Compound	Symmetry	System	Functional	Remark	Result
hexagonal boron nitride	-	pair made of a boron-on-nitrogen antisite and a boron-on-nitrogen antisite, at the measured lattice, charge +1, spin 1/2, about Cs symmetry, nucleus: N with 3 B at 1.45 Å, 3.56 Å from the atom with the most spin, mean of 2 alike	DD-PBE0 on HSE06 geometries	-	a_iso(¹⁴N) 2.73 MHz; dipolar hyperfine coupling T of ¹⁴N (A∥ = A_iso + 2T) 1.64 MHz; ¹⁴N nuclear quadrupole coupling constant 0.09 MHz; ∫(ρ↑ − ρ↓) dV over the atom's Voronoi cell 0.030 electrons
aluminum nitride	-	manganese replacing aluminum, charge +2, spin 1, about C3v symmetry, nucleus: N with 4 Al at 1.87 to 1.90 Å, 3.66 Å from the atom with the most spin, mean of 6 alike	PBEsol on HSE06 geometries	-	a_iso(¹⁴N) 0.46 MHz; dipolar hyperfine coupling T of ¹⁴N (A∥ = A_iso + 2T) 0.18 MHz; ¹⁴N nuclear quadrupole coupling constant 0.09 MHz; ∫(ρ↑ − ρ↓) dV over the atom's Voronoi cell 0.005 electrons
wurtzite GaN	P63mc	As on N's site next to Fe on Ga's site, charge +1, spin 2, about C3v symmetry, nucleus: N with 1 Fe at 1.91 Å and 3 Ga at 1.95 to 1.98 Å, 1.91 Å from the atom with the most spin, mean of 3 alike	r2SCAN on HSE06 geometries	may be spin-contaminated; in a test radical the isotropic part was over 25% off the all-electron value	a_iso(¹⁴N) 5.16 MHz; dipolar hyperfine coupling T of ¹⁴N (A∥ = A_iso + 2T) 0.83 MHz